{"formula": "Fe6GaSn", "sg": "#123", "case": "under 10 GPa", "xc": "PBE", "magnetization M [μB/atom]": 1.66}
{"formula": "Fe5Co4Pd", "sg": "P4/m", "xc": "r²SCAN", "magnetization M [μB/atom]": 2.26}
{"formula": "Co3Au3Al2", "sg": "#69", "xc": "PW91", "magnetization M [μB/atom]": 0.31}
{"formula": "RbMnSn3O8", "sg": "#8", "xc": "PBE+U", "magnetization M [μB/atom]": 0.31}
{"formula": "Ti6Fe7Al16", "sg": "#71", "xc": "PBE", "magnetization M [μB/atom]": 0.13}
{"formula": "BaMnO3", "sg": "#160", "case": "+1.5% biaxial strain parallel to (0001)", "xc": "mBJ", "magnetization M [μB/atom]": 0.20}
{"formula": "Fe2Co21B6", "sg": "#225", "xc": "PBEsol", "magnetization M [μB/atom]": 1.01}
{"formula": "FeCo3S8", "sg": "#148", "xc": "PW91", "magnetization M [μB/atom]": 0.25}
{"formula": "BeMn2S2Se", "sg": "#156", "case": "keeping the BeZn2S2Se lattice", "xc": "r²SCAN", "magnetization M [μB/atom]": 1.66}
{"formula": "CuMn4AlSe8", "sg": "#216", "xc": "LDA", "magnetization M [μB/atom]": 1.08}
{"formula": "V2Se5", "sg": "#55", "case": "under 10 GPa", "xc": "PBE", "magnetization M [μB/atom]": 0.21}
{"formula": "Na2Co3PdO6", "sg": "#12", "xc": "PBE+U", "magnetization M [μB/atom]": 0.25}